Simulation summary

CeSi2 [I41/amd] | r2SCAN | E_form -0.68 eV per atom; vs experimental value: formation enthalpy -50 kcal/mol (298 K)
Pt2Ga3 [P-3m1, trigonal] | rev-vdW-DF2 | E_form -0.56 eV per atom
Y2PtP [P63/mmc] | r2SCAN | E_form -1.43 eV per atom
SrCaGe [Pnma, orthorhombic] | HSE06 | E_form -0.66 eV per atom
Ti6CO2 [P-31m, trigonal] | r2SCAN | E_form -1.54 eV per atom
CaHfPt2As2 [P63/mmc] | r2SCAN | E_form -1.10 eV per atom
CaTlBi [F-43m] | r2SCAN | E_form -0.44 eV per atom
SnTe [Cmcm] | r2SCAN+rVV10 | E_form -0.26 eV per atom; vs experimental value: SnTe (Fm-3m): formation enthalpy -60.7 kJ/mol (298 K)